Computed values

When [TeOF4(OH)]- in aqueous media (singlet with an octahedral ligand arrangement) is calculated with ωB97M-V/SMD//B3LYP-D4 with no outer waters, the lowest Te–F Wiberg bond index is 0.47, the Te–F Wiberg bond index (highest value) is 0.48, the Wiberg bond index (WBI) of the Te–oxo bond is 1.03 and the WBI(Te–OH) is 0.64.